Computed values

Task: estimate the hybrid DFT (HSE06) result for Cu₂ThO₄ in I4₁/a.
Answer: computed band gap 3.40 eV

Task: estimate the r2SCAN+rVV10 result for K₃Mn₅Al₂TiO₁₆ in P1.
Answer: computed band gap 0.88 eV

Q: What does DFT (r2SCAN) give for LiCa₆NiGe₂O₁₂ in R32?
A: The largest atomic moment is 1.89 μB, the magnetisation is 0.00 T and the lead of parallel spins over the best other order is -1.2 meV per magnetic atom.

Q: What does DFT (r2SCAN) give for a (11-20)-oriented surface of Co₂AlSi₂ in P-3m1 (NSP calculation)?
A: The surface energy is 1.82 J/m2.

Task: estimate the r2SCAN+U result for TiTcO₄ in P-42₁m.
Answer: computed least direct gap 0.37 eV

Q: What does the RPA on formation and cohesion (on r2SCAN's orbitals) give for ScPt₄Al in P4/mmm?
A: The formation energy by the RPA is -1.11 eV per atom and the cohesive energy by the RPA is 6.03 eV per atom.

Task: estimate the hybrid DFT (HSE06) result for NaInTe₂ in I-42d.
Answer: computed least direct gap 2.12 eV

Task: estimate the DFT (r2SCAN) result for Mg8VO9 in P-3m1.
Answer: density 3.84 g/cm³, energy above competing phases 4 meV/atom and cohesive energy 5.33 eV/atom

Q: What does hybrid DFT (HSE06) give for KSrSb in P4/nmm?
A: The computed band gap is 1.87 eV.

Q: What does DFT (r2SCAN) give for Mn2Pd2ZnGa in P4/mmm?
A: The largest atomic moment is 3.95 μB, the magnetisation is 0.00 T, the size of the spin polarisation at Fermi level is 0.00 % and the lead of parallel spins over the best other order is -51 meV per magnetic atom.

Q: What does r2SCAN+rVV10 give for Cu₃SiTe in P2₁?
A: The formation energy is -0.03 eV/atom.

Q: What does DFT-PBEsol give for a (201)-oriented surface of YFe in Pnma (NSP calculation)?
A: The surface energy is 1.62 J/m2.